{"formula": "Rb2BiTaO6", "sg": "Fm-3m", "xc": "r2SCANh", "formation energy [eV per atom]": -1.99}
{"formula": "monoclinic Y2BiO3Br3", "sg": "C2/m", "xc": "r2SCAN", "formation energy [eV per atom]": -2.51}
{"formula": "scheelite strontium tungstate", "sg": "I4_1/a", "xc": "r2SCAN", "formation energy [eV per atom]": -2.89, "measured": "formation enthalpy = -1656 kJ/mol (tetragonal)"}
{"formula": "OsC2O2I3", "sg": "Cm", "xc": "r2SCAN+D3", "formation energy [eV per atom]": -0.49}
{"formula": "BiIrS3", "sg": "Pnma", "xc": "r2SCAN+D4", "formation energy [eV per atom]": -0.49}
{"formula": "monoclinic La2NiTiO6", "sg": "P2_1/c", "xc": "r2SCAN+U", "formation energy [eV per atom]": -3.22}
{"formula": "trigonal FeAu3Al6", "sg": "P3m1", "xc": "r2SCAN", "formation energy [eV per atom]": -0.34}
{"formula": "tetragonal Ra2YPaO6", "sg": "I4/m", "xc": "HSE06", "formation energy [eV per atom]": -3.42}
{"formula": "CrTaO4", "sg": "Cmmm", "xc": "r2SCAN+U+rVV10", "formation energy [eV per atom]": -2.84}
{"formula": "InCl", "sg": "Fm-3m", "xc": "r2SCAN", "formation energy [eV per atom]": -0.91, "measured": "InCl (cubic, P213): formation enthalpy = -186 kJ/mol"}
{"formula": "monoclinic Li3IrO4", "sg": "P2/c", "xc": "PBE", "formation energy [eV per atom]": -1.48}
{"formula": "tetragonal KMnSb", "sg": "P4/nmm", "xc": "PBE", "formation energy [eV per atom]": -0.24}
{"formula": "tetragonal Ca3Fe2O5Cl2", "sg": "I4/mmm", "xc": "r2SCAN+U+rVV10", "formation energy [eV per atom]": -2.52}
{"formula": "tetragonal UPt2Si2", "sg": "P4/nmm", "xc": "r2SCAN", "formation energy [eV per atom]": -0.97}
{"formula": "tetragonal BaCd2Tl2", "sg": "I4/mmm", "xc": "r2SCAN", "formation energy [eV per atom]": -0.34}
{"formula": "rhombohedral NaLu3ZnO6", "sg": "R-3c", "xc": "r2SCANh", "formation energy [eV per atom]": -3.04}
{"formula": "BaAlSnBi", "sg": "I4/mmm", "xc": "PBE", "formation energy [eV per atom]": -0.44}
{"formula": "tetragonal BaCuVSe4", "sg": "P4/n", "xc": "r2SCAN+rVV10", "formation energy [eV per atom]": -1.16}
{"formula": "cubic MgCdCr4O8", "sg": "F-43m", "xc": "r2SCAN+U", "formation energy [eV per atom]": -2.36}
{"formula": "monoclinic Cs2NaMnBr6", "sg": "C2/m", "xc": "r2SCAN+U", "formation energy [eV per atom]": -1.58}
{"formula": "RbCr2H6F", "sg": "Cmc21", "xc": "r2SCAN", "formation energy [eV per atom]": -0.49}
{"formula": "ZrTiCo2", "sg": "Fm-3m", "xc": "r2SCAN", "formation energy [eV per atom]": -0.32}
{"formula": "NaNiFeO3", "sg": "P21/m", "xc": "r2SCAN", "formation energy [eV per atom]": -1.55}
{"formula": "trigonal AlSBr", "sg": "P3m1", "xc": "r2SCAN+rVV10", "formation energy [eV per atom]": -1.23}